Calculated properties

AlGaInP3(010) surface (Cc), 17.8 Å film; WC (remark: doubtful: it includes the strain energy of another functional's geometry); E_surf 0.92 J m-2
BaGeIr(001) surface (P2_13), 10.1 Å film; r²SCAN; E_surf 0.82 J m-2
InNbTa(100) surface (I4mm), 5.2 Å film; N12 (remark: doubtful: it includes the strain energy of another functional's geometry); E_surf 2.26 J m-2
InGaBi2 (C2/m), (110) surface, 12.8 Å film; HSE06 (remark: doubtful: it includes the strain energy of another functional's geometry); E_surf 0.37 J m-2
CuInPd2(100) surface (I4/mmm), 4.1 Å film; PET-OMat-S (machine-learned potential); E_surf 1.23 J m-2
AuO3Ra2(100) surface (Immm), 7.7 Å film; PBEsol; E_surf 0.76 J m-2
Ag2GaS3(010) surface (Cc), 17.9 Å film; PET-OMat-S (machine-learned potential); E_surf 0.35 J m-2
MnAgAl2 (P4/mmm), (110) surface, 3.9 Å film; r²SCAN; E_surf 1.35 J m-2